Computed values

Nb5In [Cmmm] by r²SCAN -> volume 18.5 A^3/atom